formula & space group & method & result \\
\hline
Sc4MnSi4 & C2/m & DFT (PBE) & heat of formation -0.76 eV/atom \\
H11Mo9 & R-3m, rhombohedral & r2SCAN meta-GGA & heat of formation 0.03 eV/atom \\
F4MoO6V2 & P21, monoclinic & r²SCAN+rVV10 & heat of formation -2.55 eV/atom \\
F5MnNa & C2/m, monoclinic & r²SCAN+U & volume 13.5 Å^3/atom \\